formula  symmetry  system  theory  remark  result  experimental value
Ge2O6Ti  C222  at p = 2.5 GPa  PBEsol  -  lattice parameter a 5.333 Å; unit-cell parameter b 9.633 Å; c-axis lattice parameter 6.027 Å; volumetric mass density 3.101 g/cm³; ⟨dNN⟩ 1.738 Å; shortest bond length from Ti to its first coordination sphere 1.788 Å  -
Mg2SSe  P-4m2  uniaxial strain ∥ [110]: +0.5%  PBEsol  -  εs 7.0  -
SrAl2TiO6  P4/mmm  -  r2SCAN  -  calculated band gap 0.55 eV  -
HfO4Zr  P-4m2  -  HSEsol  -  calculated band gap 5.92 eV  -
As2GaIn2P  Imm2  -  PBE  -  lattice parameter a 4.196 Å; unit-cell parameter b 12.67 Å; c-axis lattice parameter 5.975 Å; volumetric mass density 5.022 g/cm³; ⟨dNN⟩ 2.512 Å  -
Ga4S3Se5Tl4  P3m1  -  r²SCAN+D3(BJ)  -  orientationally averaged effective hole mass (harmonic average) 0.335 m_0  -
rock salt CHf  Fm-3m  -  PBE  without LO-TO splitting  highest-frequency Γ mode without LO–TO splitting 426 cm⁻¹  -
InGa3O6  Cm  +1% biaxial strain in the (010) plane  PBEsol  -  calculated band gap 1.73 eV  (In0.25Ga0.75)2O3 (alloy): band gap = 4.55 eV (PLD film)
RuNiAgAl  F-43m  -  PBE  -  density of states within about 0.2 eV of the Fermi energy 1.089 states/eV per atom; ⟨vF⟩ 2.556 10⁵ m/s; VRH shear modulus G 40.38 GPa; VRH Young's modulus 112.0 GPa; elastic tensor component C11 185.5 GPa; elastic tensor component C12 155.8 GPa  -
HgS6Zn5  P3m1  -  PBEsol  -  calculated minimum direct band gap 0.906 eV  -
CuO  -  sheet  PBE  -  density of states within about 0.2 eV of the Fermi energy 0.469 states/eV per atom  -
Ga2AsSb  R3m  -  PBEsol  -  volumetric mass density 5.442 g/cm³; ⟨dNN⟩ 2.516 Å; lattice parameter a 4.171 Å; c-axis lattice parameter 40.85 Å; mean distance d_avg of the 4 nearest atoms from the As site 2.506 Å  -
C8PbSi7  P3m1  uniaxial strain ∥ [0001]: -1%  PBE  -  lattice parameter a 3.174 Å; c-axis lattice parameter 20.73 Å; volumetric mass density 4.589 g/cm³; ⟨dNN⟩ 1.896 Å; shortest bond length from Si to its first coordination sphere 1.825 Å; distance from Si to its farthest first-shell neighbor 1.933 Å  -
HfNbO6Pb2  P4/mmm  at p = 5 GPa  MACE-MPA-0 (machine-learned potential)  -  atomic volume 13.8 Å³ per atom  -
Hf3LaLiO9Sr  P3m1  -  r2SCAN  -  calculated band gap 4.01 eV  -
delta-NTa  Fm-3m  -  r2SCAN  -  ⟨vF⟩ 10.49 10⁵ m/s  -